{"formula": "Ho/α-Ga2O3(11-20) Schottky contact", "xc": "r2SCAN", "interface energy [J/m²]": -8.70}